Computed values

| formula | space group | system | theory | remark | result |
|---|---|---|---|---|---|
| H$_2$PO$_4$⁻-assisted Si–O hydrolysis step in the aqueous etching of SiO$_2$ (modeled by the SiF$_3$-OSiH$_3$ cluster) | - | microsolvated by 3 extra waters, 1 mol/L etchant, associative route | B3LYP-D4/C-PCM | this method missed its lab check | free energy rise between the two structures that determine the ωB97M-V barrier (25 °C) 54.9 kJ/mol |
| 8-cation-layer α-Al$_2$O$_3$(0001) slab (corundum, R-3c) in vacuum | - | indices for (a, b, c) = (4.8, 4.8, 13.0) Å, 3 H$_2$O(ads) per 20 Å² on each side | PBEsol on r²SCAN+rVV10 geometries | not checked against measurements | energy with respect to the bulk α phase (corundum, R-3c) and gas-phase H$_2$O at 0 K -110.8 meV per cation |
| Si-O bond breaking by HF$_2$⁻(aq) in SiO$_2$ modeled as a Si(OSiH$_3$)(OH)$_2$-OH cluster | - | microsolvated by 3 extra waters, 1 mol/L etchant, associative route | PBE0-D3(BJ)/SMD//B3LYP-D4 | this method missed its lab check; the change with temperature is unreliable | log10 of the reaction rate per bond in 1/s from the Eyring equation at 80 °C with 1 M etchant 3.9 |
| gas-phase dissociation Se(NEtMe)(OH) → Se(OH) + NEtMe | - | - | PBE0-D3(BJ)//ωB97X-D3(BJ) | not checked against measurements | bond strength (BDE, 0 K) 2.16 eV |
| AlF$_3$/α-AlF$_3$(01-12) with one AlF$_3$ unit added | - | reaction Al(py)* + pyridine(g) → Al(py)2* (py = pyridine) at the added Al atom (originally bonded to 5 F), 1.92 nm^2 surface supercell | RPBE//r²SCAN+rVV10 | not checked against measurements; a state may be metastable; crowded by its periodic images | energy of reaction for ligand uptake -0.78 eV |
| gas-phase reaction BH2(iPr) → BH3 + propene | - | - | r²SCAN-D4//PBE0-D3(BJ) | not checked against measurements | reaction enthalpy at 298 K 131.4 kJ/mol |
| H-transfer step from adsorbed CH$_2$C(C)CH to the Ru(0001) surface, CH$_2$C(C)CH* → CH$_2$C(C)C* + H* | - | - | r²SCAN+rVV10//rev-vdW-DF2 | not checked against measurements | reaction energy E$_{rxn}$, non-interacting separate adsorbates 0.14 eV |
| the reaction MoO2(C2H5)Br* → MoO2Br* + C2H5* on Mo(110) | - | - | r²SCAN+rVV10//rev-vdW-DF2 | the same calculation in rev-vdW-DF2 missed its lab check | activation energy (E$_a$) relative to the adsorbed reactant state 0.62 eV |
| scandium trialuminide | Pm-3m | C bound to the Al vacancy, C with 3 Al and 2 Sc neighbors, incl. Al vacancy formation, μ_C from CH$_4$ with H$_2$ as product, μ_Al from pure Al | RPBE on rescaled r²SCAN geometries | not checked against measurements | solution energy without ZPE correction 3.66 eV; dissolution energy with r2SCAN zero-point correction 3.12 eV |
| surface reaction BHOC(CH$_3$)(CHC(CH$_3$)(O))_ads → acac_ads + BH_ads on Cu(111) | - | acac: acetylacetonate | harmonic transition-state theory on r²SCAN+rVV10//rev-vdW-DF2 | the same calculation in rev-vdW-DF2 missed its lab check on barriers | log10 of the forward rate constant in s⁻¹ at 200 °C 1.9; log10 of the forward rate constant in s⁻¹ at 300 °C 3.8; log10 of the forward rate constant in s⁻¹ at 400 °C 5.2; log10 of the reverse rate constant in s⁻¹ at 300 °C, per site at unit coverages 9.1 |
| amorphous form of Ga$_2$O$_3$ | - | O atom (bonded to 3 Ga; 3.62 Å from the defect) (the lower in coupling of 2 such) at an O vacancy holding one H (charge -1; as H on metal; the missing O was bonded to 3 Ga; nearest metals Ga at 1.7 Å, Ga at 1.8 Å, Ga at 2.5 Å, Ga at 3.0 Å and Ga at 3.7 Å) | LAK on r²SCAN geometries | such values missed their lab check; a learned potential made the glass; metals trap two of the electrons, and in HSE06 such forms are almost never as stable as charge +1 | electric quadrupole coupling constant C_Q of the O-17 nucleus -6.00 MHz |
| Si(100)(2×1)-Cl, one Cl atop each dimer atom | - | etch step (*Si)2(*SiCl)GeCl + HCl(g) → (*Si)2GeCl2 + *SiHCl (HCl breaking the Ge-Si dimer bond; Ge in place of the reacting Si atom), 1.18 nm^2 surface supercell | transition-state theory on ωB97M-V//r²SCAN+rVV10 | r2SCAN+rVV10 missed its lab check on barriers; a lower path may exist | log10 of the rate per empty site in s⁻¹ for gas-phase reactant at 1 Torr crossing the barrier at 25 °C -31.5; log10 of the rate per empty site in s⁻¹ for gas-phase reactant at 1 Torr crossing the barrier at 250 °C -16.7; log10 of the rate per empty site in s⁻¹ for gas-phase reactant at 1 Torr crossing the barrier at 600 °C -8.6; log10 of the rate constant (s⁻¹) from the adsorbed state at 25 °C -24.9; log10 of the rate constant (s⁻¹) from the adsorbed state at 250 °C -9.2 |